[RPBE//rev-vdW-DF2] HCHO(ads) → CH2(ads) + O(ads) on Ru(0001) with 1.3 nm⁻² of preadsorbed 2,3-dimethylbutadiene, 1.59 nm² cell, dmbd: 2,3-dimethylbutadiene (remark: any barrier to entering the layer is left out): energy of the transition state relative to the gas-phase reactant = 0.31 eV